crystal  system  method  remark  result
cadmium-doped P6₃mc GaN with 2.08% substitution on the gallium sublattice (9.2×10²⁰ dopant atoms/cm³)  neutral dopants in a periodic supercell, undoped r2SCAN lattice parameters, without SOC  LAK on r2SCAN geometries  not checked against measurements  spectral weight retained by the unfolded band at EF 63 %; proportion of the band's wavefunction weight on Cd sites at E = EF 6.4 %; site-projected band weight at the Fermi surface (replaced atom, before doping) 0.5 %
the gas-phase reaction [AlMe2(OtBu)]2 → 2 AlMe2(OtBu)  -  ωB97M-V//PBE0-D3(BJ)  not checked against measurements  heat of dissociation at 298 K 264.0 kJ mol⁻¹; Gibbs energy change on reaction at 298 K and 1 bar 189 kJ mol⁻¹; Gibbs energy change on reaction at 500 K and 1 bar 141 kJ mol⁻¹; Gibbs energy change on reaction at 700 K and 1 bar 95 kJ mol⁻¹